DFT results

Calculations on a 2D sheet of Ta₅Te₂ (I4/mmm, No. 139) (1 layer) with r²SCAN+D3(BJ)-ATM yield a mean density of states in a window of roughly ±0.2 eV centred on EF of 0.599 states/eV per atom.